DFT results

## monoclinic NbP₂Ta (Cm, #8), -0.8% biaxial strain in the (010) plane
DFT (PBEsol) results
first-shell Ta bond distance (max.): 2.521 Å
(010) out-of-plane strain: 0.704 %

## cubic N₈Si₅Ti (F-43m, #216)
GFN1-xTB (tight binding) results
cell volume per atom: 9 A^3/atom

## trigonal AuGaSSe (P3m1, #156)
PBE+D3(BJ) results
density ρ: 6.573 g/cm³
length of lattice vector a: 4.095 Å
length of lattice vector c: 6.570 Å

## trigonal Al₂NP (P3m1, #156)
DFT (r2SCAN) results
remark: doubtful: it includes the strain energy of another functional's geometry
formation enthalpy: -0.9 eV per atom

## orthorhombic MoSi₂Zr (Pmm2, #25)
DFT (r2SCAN) results
density of electronic states g(E) within roughly 0.2 eV on either side of the Fermi level: 0.454 states/eV per atom
average Fermi velocity: 5.499 10⁵ m/s

## tetragonal BrCTa₄ (P4mm, #99)
MACE-MPA-0 (machine-learned potential) results
min. optical phonon freq. at Γ (imag. as negative): 38.81 cm-1

## monoclinic S₃Si₂Te (C2, #5)
DFT (r2SCAN) results
calculated bandgap: 2.5 eV

## rhombohedral NiPtSTe (R3m, #160)
rev-vdW-DF2 results
formation enthalpy: -0.2 eV per atom

## triclinic CoNi₃O₁₂Sb₄ (P-1, #2)
PBE+U results
largest local spin magnetic moment μ_spin: 2.680 μ_B

## monoclinic S₇SeSn₄ (Pm, #6), +3% uniaxial strain along [100], other dimensions held
PBE+D3(BJ) results
energy difference ΔE with respect to the unstrained lattice: 7.271 meV/atom
σ (uniaxial, tension positive): 3.348 GPa

## B1 lead monoselenide
GW (G₀W₀@PBE) results
calculated lowest direct bandgap: 0.666 eV
measured: smallest direct gap 0.29 eV (rocksalt, 300 K)

## cubic Al₃Ni₄Ti (Im-3m, #229)
DFT (PBEsol) results
remark: without LO-TO splitting
highest optical phonon frequency at Γ: 353 cm-1